trigonal LaRuSbO6 [P312] / r2SCAN / hole effective mass m_h* 9.5 m_0 / valence-band density-of-states effective mass 11 m_0 / valence band effective density of states N_v at 300 K 8.7e+20 per cm³
monoclinic Y2CoFeO6 [C2/m] / r2SCAN+U / b-axis hole effective mass 0.64 m_0 / hole mass 4° off the c-axis 0.74 m_0 / hole effective mass at 4° from the normal to the bc plane 16 m_0
rhombohedral RbTeF6 [R-3m] / r2SCAN / hole eff. mass (ab plane) 21 m_0
delafossite AgCrO2 [R-3m] / r2SCAN+U / hole eff. mass (ab plane) 3.1 m_0
double perovskite La2CoFeO6 [P21/c] / r2SCAN+U / b-axis hole effective mass 0.79 m_0 / hole effective mass along [100] 0.89 m_0 / hole effective mass perpendicular to the ab plane 2.6 m_0
orthorhombic Sr5TaN4F2 [Amm2] / r2SCAN / hole mass parallel to the c-axis 0.92 m_0 / b-axis hole effective mass 1.4 m_0 / hole effective mass along [100] 6.7 m_0
monoclinic BiP4O12 [C2/c] / r2SCAN / b-axis hole effective mass 8.6 m_0 / hole mass parallel to the c-axis 9.3 m_0
KMnH2Cl8 [P-1] / r2SCAN+U+rVV10 / valence-band hole effective mass at an angle of 15° to the reciprocal axis c* 3.7 m_0 / hole mass 25° off [110] 4.9 m_0 / hole effective mass at 21° from the normal to the bc plane 29 m_0